Computed values

Within GLLB-SC, tetragonal trisodium orthovanadate (Na3VO4) (I-42m, no. 121) (at a pressure of 4 GPa) is found to have a calculated band gap E_g of 6.0 eV.